DFT results

Cs₂CdZnF₆ (space group P4/mmm, #123), P4/mmm atomic arrangement with 67% mixed pairs | HSE06 | volume 17 Å³ per atom
Ta₇Cr (space group Pmmm, #47) | MACE-MPA-0 (machine-learned potential) | bulk modulus K 215 GPa
CoCu₃C₆N₆ (space group P3̄1m, #162) | PBEsol | average electron effective mass 2.02 m_0
HCl (space group I4mm, #107), external pressure of 1.5 GPa | PET-OMAD-S (machine-learned potential) (remark: doubtful: it includes the strain energy of another functional's geometry) | ΔH relative to Pnma 53.79 meV per atom
Nb₂Cr₄Mo₃ (space group P3̄m1, #164) | PBEsol | D(E) averaged from about 0.2 eV below to about 0.2 eV above E_F 0.581 states/eV per atom
GdPdGe (space group P6̄2m, #189) | HISS | computed electronic band gap 0.0 eV
BaSr₂CaS₄ (space group Cmmm, #65), (001) plane strained biaxially by -1% | PBEsol | computed direct gap E_g,dir 2.037 eV
PdFe2CoNi (space group P4mm) | HSE06 | D(E) averaged from about 0.2 eV below to about 0.2 eV above E_F 0.313 states/eV per atom | spin polarisation of the electronic states near the Fermi level -36.02 % | largest single-site spin moment (m_max) 3.421 Bohr magnetons
Cr₂PdTe₆ (space group P3̄1m, #162), external pressure of 8 GPa | OFR2 | computed electronic band gap 0.0 eV
YCo2Zn (space group Pmma) | PBEsol+SOC | D(E) averaged from about 0.2 eV below to about 0.2 eV above E_F 1.172 states/eV per atom | largest single-site spin moment (m_max) 1.472 Bohr magnetons | magnitude of the largest atomic orbital magnetic moment 0.105 Bohr magnetons
BeCu2SiTe4 (space group I-42m) | HSE06 | computed direct gap E_g,dir 1.052 eV
TaMoCo₅Pt (space group Amm2, #38) | HSE06 | computed electronic band gap 0.0 eV